LaAuZn<sub>2</sub>In (space group I-4m2, no. 119), (1 0 0) surface plane, 4.4 Å film
functional: HSE06
theoretical band gap: 0.00 eV

Cr<sub>12</sub>CoRu<sub>3</sub> (space group Fm-3, no. 202)
functional: r2SCAN
energy of formation: 0.31 eV per atom